Simulation summary

[r²SCAN] CsNaNb2O6 (Pm): mean distance from the Cs site to its 12 nearest neighbours = 3.205 Å
[GGA-PBEsol] NaCa2InBr6 (R3): volume = 32.3 Å³ per atom
[r²SCAN] Ti2Ni (I4/mmm), lattice fixed to that of Ti2Pd: lowest optical phonon at the zone centre (negative if imaginary) = 139.6 cm⁻¹
[MACE-MPA-0 (machine-learned potential)] CdPbTeO6 (P312), lattice fixed to that of CdSnTeO6 (remark: without LO-TO splitting): top optical phonon = 653 cm⁻¹